ordered KCuSe0.25S0.75 (space group No. 44)
functional: r2SCAN0
remark: doubtful: it includes the strain energy of another functional's geometry
mixing energy relative to KCuSe and KCuS in the P63/mmc structure: 3.926 meV/atom